First-principles data

* GaIn₃Sc₂N₆ (space group C2/m, no. 12), V_In[0] center (site 2 of 2), 36-atom cell, from the pure elements: DFT-PBEsol (remark: doubtful) energy of formation 3.84 eV